DFT (PBEsol) gives Y10PN (P2/m) (+1% biaxial strain in the (001) plane) a volume of 28.1 Å³ per atom.
MACE-MPA-0+D3(BJ) (machine-learned potential) gives Ga4Se5S (Cm) a shear modulus (Hill average) of 14.43 GPa, a Young's modulus (Hill average) of 38.27 GPa, a highest zone-centre vibration of the computed cell of 335.4 cm⁻¹, an energy of mixing from Ga2S3 and Ga2Se3 in the Cmc21 structure of 1.918 meV/atom and a Poisson's ratio (Hill average) of 0.326.
PET-OMAD-S (machine-learned potential) gives monoclinic CdHgZnSe3 (Cm, monoclinic) a shear modulus (Hill average) of 17.68 GPa, a Young's modulus (Hill average) of 47.77 GPa, a highest zone-centre vibration of the computed cell of 215.2 cm⁻¹, an energy of mixing from Hg2ZnSe3 and Cd2ZnSe3 in the P3m1 structure of 1.874 meV/atom, a Poisson's ratio (Hill average) of 0.351 and a longitudinal speed of sound in a polycrystal of 3.451 km/s.
r²SCAN+D3(BJ) predicts that H2As2ZrO6 (P-3m1) has a volume of 13.4 Å³ per atom.
PET-OMat-S (machine-learned potential) predicts that rhombohedral GaAlN2 (R3m, rhombohedral) (remark: without LO-TO splitting) has a highest zone-center phonon of 769 cm⁻¹.
LDA (VWN) gives rhombohedral GaBP2 (R3m, rhombohedral) ((0001) biaxial strain, ε = +3%) a calculated smallest direct gap of 0.973 eV.
rVV10 predicts that Nb3MoS8 (R3m) (-3% biaxial strain in the (0001) plane) has a strain normal to the (0001) plane of 1.268 %.
DFT (PBEsol) gives MnPd2Pb (Fm-3m) (+2.4% biaxial strain in the (001) plane, other dimensions held) a calculated band gap of 0.00 eV.